Computed values

Within HSE06 hybrid DFT, fluorine incorporated in place of oxygen in an amorphous In-Zn-O network (In-to-Zn ratio of 1 to 1) (O site with d(O–Zn) = 1.93 Å and d(O–In) = 2.11, 2.13, 2.62 Å in the defect-free cell) (remark: a learned potential made the glass; not checked against measurements; one site in one model) is found to have a Fermi level, counted upwards from the conduction band minimum, at which the ion takes two electrons and parts into a neutral O vacancy and a distant ion (charge +1) of 0.63 eV.
Within r2SCAN meta-GGA, Cl on O's site in amorphous In-Ga-Zn oxide (In:Ga:Zn = 1:2:1) (at an O site originally bonded to Zn at 1.99 Å, In at 2.16 Å, Ga at 2.18 Å, In at 2.23 Å) (remark: a learned potential made the glass; not checked against measurements; one site in one model; may include the glass's own relaxation) is found to have a Fermi level, counted upwards from the conduction band minimum, at which the ion takes two electrons and parts into a neutral O vacancy and a distant ion (charge +1) of 0.11 eV.
Cl_O in amorphous In-Ga-Zn-O (In:Ga:Zn = 2:1:1) (O site, first coordination shell in the undefected structure: 2 Ga (1.83, 1.84 Å) + 1 Zn (2.03 Å)) was studied in DD-PBE0 (remark: a learned potential made the glass; not checked against measurements; one site in one model), where its Fermi level, counted upwards from the conduction band minimum, at which the ion takes two electrons and parts into a neutral O vacancy and a distant ion (charge +1) equals -0.19 eV.
Cl_O in amorphous In-Ga-Zn-O (In:Ga:Zn = 5:1:6) (at the position of a host O atom formerly bound to In (2.14 Å), In (2.20 Å) and In (2.21 Å)) was studied in DD-PBE0 (remark: a learned potential made the glass; not checked against measurements; one site in one model; includes a lasting rearrangement of the glass), where its Fermi level, counted upwards from the conduction band minimum, at which the ion takes two electrons and parts into a neutral O vacancy and a distant ion (charge +1) equals 0.13 eV.
Within DD-PBE0, fluorine incorporated in place of oxygen in an amorphous In-Ga-O network (In-to-Ga ratio of 1 to 2) (at the position of a host O atom formerly bound to Ga (1.88 Å), Ga (1.91 Å) and Ga (1.95 Å)) (remark: a learned potential made the glass; not checked against measurements; one site in one model) is found to have a Fermi level, counted upwards from the conduction band minimum, at which the ion takes two electrons and parts into a neutral O vacancy and a distant ion (charge +1) of 0.31 eV.
fluorine incorporated in place of oxygen in an amorphous In-Zn-O network (In-to-Zn ratio of 1 to 5) (on the site of a host O formerly bound to Zn (1.95 Å), Zn (1.96 Å), Zn (1.96 Å) and Zn (2.01 Å)) was studied in r2SCAN meta-GGA (remark: a learned potential made the glass; not checked against measurements; one site in one model), where its Fermi level, counted upwards from the conduction band minimum, at which the ion takes two electrons and parts into a neutral O vacancy and a distant ion (charge +1) equals 0.79 eV.
chlorine incorporated in place of oxygen in an amorphous Ga-Zn-O network (Ga-to-Zn ratio of 2 to 1) (at the position of a host O atom formerly bound to Ga (1.84 Å), Ga (1.86 Å) and Ga (1.87 Å)) was studied in HSE06 (relaxed in HSE06) (remark: a learned potential made the glass; not checked against measurements; one site in one model), where its Fermi level, counted upwards from the conduction band minimum, at which the ion takes two electrons and parts into a neutral O vacancy and a distant ion (charge +1) equals -0.62 eV.
Within DD-PBE0, Cl on O's site in amorphous InGaZnO4 (cooled at 3 K/ps) (at an O site originally bonded to Ga at 1.88 Å, Zn at 2.02 Å, Zn at 2.10 Å, In at 2.29 Å) (remark: a learned potential made the glass; not checked against measurements; one site in one model; includes a lasting rearrangement of the glass) is found to have a Fermi level, counted upwards from the conduction band minimum, at which the ion takes two electrons and parts into a neutral O vacancy and a distant ion (charge +1) of 0.24 eV.
fluorine incorporated in place of oxygen in an amorphous In-Ga-O network (In-to-Ga ratio of 1 to 1) (at the position of a host O atom formerly bound to Ga (1.85 Å), Ga (1.88 Å) and Ga (2.04 Å)) was studied in HSE06 (relaxed in HSE06) (remark: a learned potential made the glass; not checked against measurements; one site in one model; includes a lasting rearrangement of the glass), where its Fermi level, counted upwards from the conduction band minimum, at which the ion takes two electrons and parts into a neutral O vacancy and a distant ion (charge +1) equals 0.89 eV.
F_O in amorphous In-Ga-Zn-O (In:Ga:Zn = 3:2:1) (O site, original bond lengths Ga–O 1.89 Å, Zn–O 1.94 Å, In–O 2.18 and 2.49 Å) was studied in r2SCAN meta-GGA (remark: a learned potential made the glass; not checked against measurements; one site in one model), where its Fermi level, counted upwards from the conduction band minimum, at which the ion takes two electrons and parts into a neutral O vacancy and a distant ion (charge +1) equals 1.00 eV.
Within HSE06 hybrid DFT, Cl_O in amorphous In-Ga-Zn-O (In:Ga:Zn = 2:3:1) (O site, first coordination shell in the undefected structure: 2 Ga (1.84, 1.87 Å) + 1 In (2.07 Å)) (remark: a learned potential made the glass; not checked against measurements; one site in one model; includes a lasting rearrangement of the glass) is found to have a Fermi level, counted upwards from the conduction band minimum, at which the ion takes two electrons and parts into a neutral O vacancy and a distant ion (charge +1) of -0.03 eV.
chlorine incorporated in place of oxygen in an amorphous Ga-Zn-O network (Ga-to-Zn ratio of 1 to 1) (on O site, pre-defect bond distances to Ga/Zn/Zn = 1.79/1.90/1.95 Å) was studied in HSE06 hybrid DFT (remark: a learned potential made the glass; not checked against measurements; one site in one model), where its Fermi level, counted upwards from the conduction band minimum, at which the ion takes two electrons and parts into a neutral O vacancy and a distant ion (charge +1) equals -0.37 eV.
fluorine incorporated in place of oxygen in an amorphous In-Zn-O network (In-to-Zn ratio of 1 to 2) (at an O site originally bonded to Zn at 1.95 Å, In at 2.15 Å, In at 2.23 Å, Zn at 2.46 Å, In at 2.48 Å) was studied in DD-PBE0 (remark: a learned potential made the glass; not checked against measurements; one site in one model), where its Fermi level, counted upwards from the conduction band minimum, at which the ion takes two electrons and parts into a neutral O vacancy and a distant ion (charge +1) equals 0.94 eV.
fluorine incorporated in place of oxygen in an amorphous Ga-Zn-O network (Ga-to-Zn ratio of 1 to 2) (on the site of a host O formerly bound to Zn (1.96 Å), Zn (1.97 Å), Zn (1.99 Å) and Zn (2.00 Å)) was studied in HISS (remark: a learned potential made the glass; not checked against measurements; one site in one model), where its Fermi level, counted upwards from the conduction band minimum, at which the ion takes two electrons and parts into a neutral O vacancy and a distant ion (charge +1) equals -0.02 eV.
Within DD-PBE0, fluorine incorporated in place of oxygen in an amorphous Ga-Zn-O network (Ga-to-Zn ratio of 1 to 5) (averaged over sites) (remark: a learned potential made the glass; not checked against measurements) is found to have a Fermi level, counted upwards from the conduction band minimum, at which the ion takes two electrons and parts into a neutral O vacancy and a distant ion (charge +1) of -0.21 eV.
Within r2SCAN meta-GGA, fluorine incorporated in place of oxygen in an amorphous In-Zn-O network (In-to-Zn ratio of 1 to 3) (O site originally coordinated by two Zn at 1.99 and 2.02 Å and two In at 2.13 and 2.30 Å) (remark: a learned potential made the glass; not checked against measurements; one site in one model; includes a lasting rearrangement of the glass) is found to have a Fermi level, counted upwards from the conduction band minimum, at which the ion takes two electrons and parts into a neutral O vacancy and a distant ion (charge +1) of 1.09 eV.
Within HISS, Cl_O in amorphous In-Ga-Zn-O (In:Ga:Zn = 2:1:2) (averaged over sites) (remark: a learned potential made the glass; not checked against measurements; some of the neutral vacancies are shallow in r2SCAN, and may ionise in a larger cell) is found to have a Fermi level, counted upwards from the conduction band minimum, at which the ion takes two electrons and parts into a neutral O vacancy and a distant ion (charge +1) of 0.27 eV.
Within HISS, F_O in amorphous In-Ga-Zn-O (In:Ga:Zn = 3:1:2) (averaged over sites) (remark: a learned potential made the glass; not checked against measurements; the sites that gave a value needn't be typical; some of the neutral vacancies are shallow in r2SCAN, and may ionise in a larger cell) is found to have a Fermi level, counted upwards from the conduction band minimum, at which the ion takes two electrons and parts into a neutral O vacancy and a distant ion (charge +1) of 0.30 eV.
Within DD-PBE0, F on O's site in amorphous Ga-Zn oxide (Ga:Zn = 5:1) (at an O site originally bonded to Ga at 1.81 Å, Ga at 1.87 Å, Ga at 1.96 Å) (remark: a learned potential made the glass; not checked against measurements; one site in one model) is found to have a Fermi level, counted upwards from the conduction band minimum, at which the ion takes two electrons and parts into a neutral O vacancy and a distant ion (charge +1) of -0.63 eV.
Within r2SCAN meta-GGA, F_O in amorphous In-Ga-Zn-O (In:Ga:Zn = 1:4:1) (at the position of a host O atom formerly bound to Ga (1.83 Å), Ga (1.87 Å) and Ga (1.97 Å)) (remark: a learned potential made the glass; not checked against measurements; one site in one model) is found to have a Fermi level, counted upwards from the conduction band minimum, at which the ion takes two electrons and parts into a neutral O vacancy and a distant ion (charge +1) of 0.62 eV.
F_O in amorphous In-Ga-Zn-O (In:Ga:Zn = 4:2:3) (O site with Ga–O = 1.83 Å, Zn–O = 2.03 Å and In–O = 2.18 Å before defect formation) was studied in DD-PBE0 (remark: a learned potential made the glass; not checked against measurements; one site in one model), where its Fermi level, counted upwards from the conduction band minimum, at which the ion takes two electrons and parts into a neutral O vacancy and a distant ion (charge +1) equals 0.45 eV.